Calculated properties

When Sc on Hf's site next to a vacancy of O in HfO2 (space group Pca21) (charge +2, spin 1/2, on the O site with 3 Hf at a mean 2.10 Å, about C1 symmetry, nucleus: Hf with 7 O at 2.09 to 2.20 Å, 2.15 Å from the atom with the most spin) is calculated with r2SCAN on HSE06 geometries (remark: the electron may be partly the host's own), the spin density integrated over the atom's Voronoi cell is -0.012 electrons.